Computed values

r2SCAN+rVV10 run on tetragonal BeCMg [P4/nmm, tetragonal] finished: V/N = 10 Å³/atom
PBEsol run on CoNi11In6 [Cm] finished: largest site-resolved magnetic moment = 1.30 μB, μ_0M_s = 0.00 T, magnitude of the spin polarisation of the Fermi-level density of states = 0.0 %, energy gain of the FM state over the most stable alternative spin configuration = -6 meV per magnetic atom
r2SCAN+U run on tetragonal Br6Cs2V [I4/mmm, tetragonal] finished: mass density = 4.22 g cm⁻³, ΔE vs. competing phases = 9 meV atom⁻¹
PBE run on tetragonal AuTe2Tl [P4/mbm, tetragonal] finished: V/N = 34 Å³/atom